Calculated properties

| Formula | System | Functional | Remark | Result |
|---|---|---|---|---|
| MnCl(CO)⁺ + CO dissociation channel of isolated MnCl(CO)2⁺ | - | ωB97M-V//ωB97X-D3(BJ) | not checked against measurements | dissociation energy at 0 K 0.81 eV |
| the gas-phase reaction Sn(dmae)2 → Sn(dmae) + dmae | dmae: 2-dimethylaminoethoxo | r2SCAN-D4//PBE0-D3(BJ) | not checked against measurements | bond dissociation enthalpy at 298 K 353.8 kJ/mol |
| polar orthorhombic (Pca21) HfO2 with Ba on 9.38% of the cation sites and compensating vacancies on 4.69% of the O sites | stress-free, one quasi-random Hf29Ba3O61 cell, single domain, axis 1 the long one and 3 along the polarization as counted from fluorite | r2SCAN+rVV10 | not checked against measurements; a more distorted form of the stress-free polar phase is lower | elastic constant C44 81 GPa; elastic constant C55 75 GPa; elastic constant C66 103 GPa |
| pristine Ir(111) | Si atom (in Cl2Si; bonded to 2 Cl, and to 3 Ir of the surface) of reacted SiHCl3 (split into Cl2Si (on Ir), H (on Ir) and Cl (on Ir)), θ = 0.98 nm⁻² | r2SCAN on r2SCAN+rVV10 geometries | other products may be lower | Bader charge of Si (ground state) 2.25 e; Bader charge of Si (with the core hole, counting its charge) 1.10 e; adsorbate's gain of Bader electrons with the core hole (which overstates the charge transfer) 1.72 |
| β-Si3N4(0001) with NH2 and NH coverages of 6.0 and 6.0 nm⁻² | gain peak (mostly the N-H stretch of weakly hydrogen-bonded NH2 bonded to Hf and Si; the higher in wavenumber of 2 such) in the infrared difference spectrum (after less before, reacting groups only, field normal to the surface, 20 cm-1 line width) of the step N-HfCl3* + NH3 → N-HfCl2(NH2)* + HCl (earlier: HfCl4 binds at N-H and loses Cl as HCl), supercell cross-section 1.5 nm² | r2SCAN+rVV10 | not checked against measurements; the product may have lower forms | infrared intensity gained (per cell, as that of one line of the same height) 10 km/mol |
| electron-impact fragmentation of RhOI2 gas into a rearranged RhI2⁺ cation and the atomic anion O⁻ | - | r2SCAN-D4//ωB97X-D3(BJ) | not checked against measurements | thermochemical threshold energy at 0 K 11.75 eV |
| amorphous InGaZnO4 of low density (5.24 g/cm³) | O atom (bonded to 2 Ga and 1 Zn; 3.48 Å from the defect) at interstitial H (charge +1; as a hydroxyl; nearest metals Ga at 2.4 Å, Zn at 2.5 Å, Ga at 2.7 Å, Ga at 3.4 Å and Zn at 3.5 Å) | HSE06 on r2SCAN geometries | such values missed their lab check; a learned potential made the glass | quadrupole coupling C_Q of ¹⁷O 5.85 MHz |
| CCHCHCHCO on the (111) surface of rhodium precovered with 7.9 oxygen atoms per nm² | cell cross-section 1.01 nm^2 | optB88-vdW//rev-vdW-DF2 | the same calculation in rev-vdW-DF2 missed its lab check on clean surfaces; the layer rearranges into a higher form than its reference, and a lower one may exist; the search may have missed a lower arrangement of the layer | formation energy (against CH4(g), H2O(g) and H2(g)) 7.03 eV; change in adsorption energy from the clean surface (positive if weaker) 1.92 eV |